{"compound": "monoclinic hafnium dioxide", "system": "fluorine–lanthanum defect pair (F_O–La_Hf), charge 0, on the O site with 3 Hf at 2.04 to 2.14 Å, atom: O with 2 Hf at 1.98 to 2.09 Å and 1 La at 2.24 Å, 2.2 Å from the defect", "method": "r2SCAN ΔSCF", "remark": "such values missed their lab check", "ΔEB(O 1s) relative to the same site in the perfect lattice [eV]": -0.39, "O 1s BE shift referenced to the mean over O sites in the pristine host [eV]": -0.64, "initial-state term of ΔEB(O 1s) (defective minus perfect crystal, same site) [eV]": -0.38, "screening contribution to the O 1s binding-energy shift with respect to the corresponding site in the pristine crystal [eV]": -0.01}
{"compound": "hexagonal La2O3", "space_group": "P-3m1", "system": "Y on La's site next to interstitial H, charge 0, spin 1/2, about Cs symmetry, nucleus: O with 4 La at 2.36 to 2.43 Å and 1 H at 2.46 Å, 2.46 Å from the atom with the most spin, mean of 2 alike", "method": "HSE06", "remark": "this charge is never the stable one", "p-projected spin magnetization within the atom's PAW sphere [electrons]": 0.054}
{"compound": "4H-carborundum", "system": "scandium–fluorine defect pair (Sc_Si–F_i), 4H polytype, charge +1, spin 1/2, on the quasi-cubic site of Si, about Cs symmetry, nucleus: Si with 4 C at 1.84 to 1.97 Å and 1 Sc at 2.60 Å, 1.88 Å from the atom with the most spin", "method": "DD-PBE0 on HSE06 geometries", "atomic spin population (Voronoi partitioning) [electrons]": 0.008}
{"compound": "the reaction IrCp(CO)2(g) → Ir(s) + 5/2 C2H2(g) + 2 CO(g)", "method": "rev-vdW-DF2", "remark": "this method missed its lab check, putting depositions too far uphill", "ΔE_elec of reaction [eV]": 6.43, "ΔG_rxn (200 °C, each gas at 1 bar) [eV]": 3.48, "ΔG_rxn (300 °C, each gas at 1 bar) [eV]": 2.93, "ΔG_rxn (400 °C, each gas at 1 bar) [eV]": 2.39}